A pair made of substitutional As on the N site and substitutional Cd on the Ga site in α-GaN (in its lowest form at each charge) was studied in DFT-HSE06 (remark: a charge isn't stable at this strain; not checked against measurements), where its ΔE<sub>form</sub> (-2% biaxial strain, (001) plane, q = +1, E<sub>F</sub> at VBM) equals 1331 meV.
Within r²SCAN+rVV10, the reaction Sn-O + H2 → Sn-H + H-O of one molecule with one Sn-O bond in ZnSnO<sub>3</sub> in the amorphous state (at one 2.09 Å bond picked as typical, with the attacked Sn bonded to 6 O, and the leaving O to 2 Sn and 1 Zn at angles of 98° and 108° to the bond) (remark: not checked against measurements; a learned potential made the glass; the search is unsure in glasses with a metal) is found to have an initial-state energy (molecule next to the bond) referenced to the free gas and the bare glass of 0.79 eV.
Within HSE06 + one-dimensional multiphonon theory, a vacancy on the Y sublattice in C-type Y<sub>2</sub>O<sub>3</sub> (on the Y site with 6 O neighbours at a mean 2.28 Å, net spin 1 μB at charge -2 and 0 μB at charge -3) (remark: one charge is never the lowest (negative U); the carrier changes its orbital on the way; the host also self-traps holes; from an extrapolated curve; near or past the s-wave limit, so it only shows fast capture; such values missed their lab check badly, and real capture can be far faster) is found to have a direct non-radiative multiphonon capture cross-section for holes at 300 K, defect initially in charge state -3 of 4.8e-14 cm², a direct non-radiative multiphonon capture cross-section for holes at 150 K, defect initially in charge state -3 of 6.7e-14 cm², a direct non-radiative multiphonon capture cross-section for holes at 450 K, defect initially in charge state -3 of 4.2e-14 cm², a direct multiphonon rate coefficient for hole capture at T = 300 K into the defect with initial charge q = -3 of 3.3e-07 cm³/s and an E<sub>a</sub>(σ<sub>p</sub>) near 300 K, q = -3 before capture of -0.01 eV.
An F atom (bonded to Cl; one of 2 alike) of intact adsorbed ClF3 on HfO<sub>2</sub> (amorphous, 6.7 surface OH per nm²) (coverage 0.84 per nm²) was studied in HSE06 ΔSCF on r²SCAN+rVV10 geometries (remark: not checked against measurements; one small patch, and a learned potential made the glass; at best metastable, as a reacted form is lower; less sure, as electrons probably drifted into a level that the hole pulls down), where its F 1s binding energy shift with respect to the mean F bonded to Cl in the free ClF<sub>3</sub> molecule (2 atoms) equals -5.03 eV.
the gas-phase ion-pair formation e⁻ + W(C2Me2)(CO)5 → W(CO)5⁻ + MeC≡CMe⁺ + e⁻ (C2Me2: 2-butyne) was studied in ωB97M-V//ωB97X-D3(BJ) (remark: not checked against measurements), where its E<sub>th</sub> (thermochemical, 0 K) equals 8.54 eV.
An O atom (neighbours Zn at 1.94 Å (which has 4 O), Ga at 1.95 Å (5 O), Zn at 2.00 Å (5 O), Zn at 2.06 Å (5 O)) in gallium zinc oxide (amorphous, 1 Ga per 2 Zn) (defect-free, quenched sample 3) was studied in HSE06 ΔSCF on r²SCAN geometries (remark: not checked against measurements; a learned potential made the glass), where its O 1s chemical shift in binding energy, referenced to the average of all O sites in the defect-free film equals -0.56 eV.
Within rev-vdW-DF2, a single Zr-for-Co substitution 3.8 Å under the mixed Co–Si termination of CoSi<sub>2</sub>(110) (Zr relaxes off the site) (remark: this method missed its lab check on pure metals) is found to have an incorporation energy of Zr in place of Co with respect to crystalline Zr and ferromagnetic crystalline Co of 2.15 eV.
Within PBEsol on HSE06 geometries, a Si dangling bond (backed by two O and one Si) with added NH2 (charge 0; 1.7 Å into the amorphous SiO2 from the interface; nearest its centre are N at 0.3 Å, H at 1.1 Å and H at 1.1 Å) in a stack of SiO<sub>2</sub>/Si(110) (remark: atoms' shifts narrowly missed their lab check; one small model of the interface) is found to have a change in initial-state O 1s binding energy caused by the defect at one atom 3.6 Å from its centre of 0.11 eV, a change in initial-state Si 2p binding energy caused by the defect at one atom 3.7 Å from its centre of 0.07 eV, a change in initial-state Si 2p binding energy caused by the defect at one atom 3.8 Å from its centre of 0.10 eV, a change in initial-state O 1s binding energy caused by the defect at one atom 3.9 Å from its centre of 0.07 eV, an initial-state ΔBE(Si 2p) due to the defect (avg. of 2 atoms, 4.0 Å from defect center) of 0.01 eV and a change in initial-state O 1s binding energy caused by the defect at one atom 4.2 Å from its centre of 0.03 eV.